Calculated properties

Formula	Symmetry	measured	Functional	Result
GaInNSb	R3m	-	rVV10	mass density 6.260 g/cc; mean distance to the closest neighbouring atom 2.263 Å; a-axis length 3.254 Å; c lattice constant 27.80 Å; mean first-shell distance at the In site 2.310 Å
Pd2Ge	P63/mmc	Pd2Ge (Fe2P type, P-62m): density 10.69 g/cm³ (X-ray density)	PBEsol	mass density 10.81 g/cc; mean distance to the closest neighbouring atom 2.570 Å; a-axis length 4.261 Å; c lattice constant 5.578 Å; mean first-shell distance at the Pd site 2.758 Å